Computed values

amorphous SiO2 surface with an OH density of 4.1 nm⁻², reaction Mo(CO)6 → Mo(CO)5* + CO at a full inhibitor layer of methanesulfonic acid (bound by MeSO3H + OH* → CH3SO3* + H2O; 3.4 per nm²), surface cell area 1.45 nm² by ωB97M-V//r2SCAN+rVV10 (remark: not checked against measurements; one patch of a glass that a learned potential made; the slab has a lower form) -> transition-state energy (relative to the separated reactants) 1.15 eV, activation barrier (from the adsorbed state) 1.82 eV, shift of the transition-state energy by the inhibitor (inhibited less uninhibited surface, each at its best site) 0.93 eV, reaction energy (from the separated reactants to the adsorbed products) 0.88 eV, reaction energy (from the separated reactants to the separated products) 1.05 eV